First-principles data

Formula & Space group & Method & Remark & Maximum zone-center phonon frequency (no LO-TO splitting) [cm^-1] \\
\hline
trigonal B2 N1 P1 & #156 & PBEsol & without LO-TO splitting & 964 \\
PbHCl & P4/nmm & PBEsol & without LO-TO splitting & 822 \\
ZrSiC2 & R3m & PBEsol & without LO-TO splitting & 765 \\
cubic Mo1 Ti1 & #221 & PET-OMAD-S (machine-learned potential) & without LO-TO splitting & 273 \\